Calculated properties

formula  system  method  remark  adsorption energy (negative if bound) [eV]
clean C54-TiSi$_{2}$(001) with adsorbed WOCl$_{4}$  adsorbed without dissociation, 0.64/nm²  r2SCAN+rVV10  not checked against measurements; the thin slab distorts; the surface is metastable, as it has a lower form  -5.96